{"compound": "gaseous ReO2H⁻", "system": "doublet, anion of: hydridodioxorhenium", "method": "ωB97X-D3(BJ)", "Re Hirshfeld charge [e]": 0.06, "charge on each oxygen atom by Hirshfeld partitioning [e]": -0.46, "H Hirshfeld charge [e]": -0.15, "Re Hirshfeld spin population": 0.92, "Hirshfeld spin population on each O atom": 0.03, "H Hirshfeld spin population": 0.03}
{"compound": "surface reaction CH₃CN_ads → CH₂CN_ads + H_ads on TiN(100), N/Ti termination", "method": "RPBE//rev-vdW-DF2", "remark": "not checked against measurements", "energy of reaction with all species adsorbed separately [eV]": 0.35}